1. monoclinic C₅H₁₁NO₂ (P2₁/c), at 6 GPa: MGGAC (remark: doubtful) hole effective mass m_h* harmonically averaged over directions 3.201 m0
2. Ge2O3 (Pnma): r²SCAN+rVV10 hole effective mass m_h* harmonically averaged over directions 1.317 m0
3. monoclinic C₇H₃F₂N (P2₁/m), at 2 GPa: r²SCAN+D3(BJ) (remark: doubtful) hole effective mass m_h* harmonically averaged over directions 2.489 m0
4. YHfNO2 (I212121), at 5 GPa: r2SCAN hole effective mass m_h* harmonically averaged over directions 1.028 m0
5. C6H18AlCl3N2 (Pnma), -1% uniaxial strain along [100]: HSE06+D3 (remark: doubtful) hole effective mass m_h* harmonically averaged over directions 2.998 m0
6. monoclinic C₁₀H₈N₂ (P2₁/c), at 1.5 GPa: r²SCAN+D3(BJ) (remark: doubtful) hole effective mass m_h* harmonically averaged over directions 2.878 m0
7. tetragonal BaSrYVO₆ (I4̄), on the lattice of BaSrYTaO6: HSE06 (remark: doubtful) hole effective mass m_h* harmonically averaged over directions 1.705 m0
8. rock-salt strontia, +3% biaxial strain in the (110) plane: optB86b-vdW hole effective mass m_h* harmonically averaged over directions 0.904 m0
9. orthorhombic AgAuAl₂S₄ (P222₁): LDA (remark: doubtful) hole effective mass m_h* harmonically averaged over directions 0.692 m0
10. CBr3F3Ge (C2/m), at 1 GPa: rVV10 hole effective mass m_h* harmonically averaged over directions 1.695 m0
11. triclinic NaInP (P1̄): HLE16 hole effective mass m_h* harmonically averaged over directions 0.439 m0
12. AlGeTaO6 (P42nm), +3% uniaxial strain along [001]: BEEF-vdW hole effective mass m_h* harmonically averaged over directions 1.652 m0
13. cubic Sn₃As₄ (P4̄3m): MS2 hole effective mass m_h* harmonically averaged over directions 0.374 m0
14. MgHg4Zn2S7 (Imm2): SG4 hole effective mass m_h* harmonically averaged over directions 0.182 m0
15. In5PAs3Sb (Imm2): HSE12s+SOC (remark: doubtful: the gap is so narrow that the bands may be inverted) hole effective mass m_h* harmonically averaged over directions 0.050 m0
16. orthorhombic C₂H₆Cl₅TaTe (Cmc2₁), at 2 GPa: r²SCAN+rVV10 hole effective mass m_h* harmonically averaged over directions 1.376 m0
17. HfZr2S2Se4 (P3m1): vdW-DF2 hole effective mass m_h* harmonically averaged over directions 0.299 m0, arithmetic mean of the Voigt and Reuss shear moduli 18.14 GPa, E_VRH 45.25 GPa, stiffness matrix element C11 106.1 GPa, stiffness matrix element C12 22.52 GPa
18. rhombohedral KYbO₂ (R3̄m): mBJ (remark: doubtful) hole effective mass m_h* harmonically averaged over directions 1.394 m0
19. hexagonal Ba₂SrCl₆ (P6̄2m): AM05 hole effective mass m_h* harmonically averaged over directions 1.239 m0
20. orthorhombic Ca₃NbN₃ (Cmcm): r2SCAN (remark: doubtful) hole effective mass m_h* harmonically averaged over directions 0.500 m0
21. tetragonal AgPbSeF (P4/nmm), -2% biaxial strain in the (001) plane: PBEsol hole effective mass m_h* harmonically averaged over directions 0.725 m0, strain energy E_s 4.425 meV per atom, ⟨σ_∥⟩ (tension positive) -1.836 GPa
22. rhombohedral Sc₂InSbO₆ (R3): PBEsol hole effective mass m_h* harmonically averaged over directions 2.351 m0, arithmetic mean of the Voigt and Reuss shear moduli 59.46 GPa, E_VRH 156.4 GPa, stiffness matrix element C11 256.5 GPa, stiffness matrix element C12 139.8 GPa
23. tetragonal Sr₄ZnCdGe₄O₂S₁₂ (P4̄): r²SCAN+rVV10 (remark: doubtful) hole effective mass m_h* harmonically averaged over directions 2.563 m0
24. trigonal ZrSn₂PtS₈ (P3m1): rev-vdW-DF2 hole effective mass m_h* harmonically averaged over directions 1.724 m0
25. orthorhombic silver dicyanamide (AgC₂N₃) (Pnma), -3% biaxial strain in the (001) plane: r2SCAN (remark: doubtful) hole effective mass m_h* harmonically averaged over directions 1.302 m0
26. C7H10O5 (P1): r2SCAN (remark: doubtful) hole effective mass m_h* harmonically averaged over directions 6.998 m0
27. Ca2Cu2ZnO2S2 (I4/mmm), -1.5% biaxial strain in the (100) plane: PBEsol hole effective mass m_h* harmonically averaged over directions 0.689 m0, strain energy E_s 3.763 meV per atom, ⟨σ_∥⟩ (tension positive) -2.725 GPa
28. C22H32Te4 (P-1): PBEsol+D3 hole effective mass m_h* harmonically averaged over directions 1.194 m0
29. hexagonal Lu₃CuSnSe₇ (P6₃): r2SCAN hole effective mass m_h* harmonically averaged over directions 0.720 m0
30. orthorhombic Ca₂PtO₄ (Cmmm), at 12 GPa: r2SCAN (remark: doubtful) hole effective mass m_h* harmonically averaged over directions 1.618 m0
31. orthorhombic SeO₂Cl₂ (Fdd2), at 4 GPa: BLYP+D3(BJ) (remark: doubtful: it relaxed to a cell whose proportions differ from the given one's by over 8%) hole effective mass m_h* harmonically averaged over directions 2.122 m0
32. orthorhombic GaAl₄AsSb₄ (Imm2), at 4 GPa: TASK hole effective mass m_h* harmonically averaged over directions 0.232 m0